Formula; Space group; System; Theory; Remark; Result
2H-MoTe2; P63/mmc; Mg on Mo's site; r²SCAN+rVV10; this charge state isn't settled; "Q_Bader(Mg), q = 0 1.62 e; Q_Bader(Mg), q = -1 1.63 e"
clean MgO(100); -; top Mg atom (originally bonded to 5 O) carrying 2 Cl and 1 N2H4 (the surface has 2 H on its O atoms), 1.41 nm² cell; r²SCAN+rVV10; a state may be metastable; "Bader charge of the Mg atom 1.72 e; Σq_Bader over the ligands -1.83 e; outward shift of the Mg atom 1.99 Å; minimum Mg-surface bond length 1.96 Å; no. of Mg-surface bonds left 1"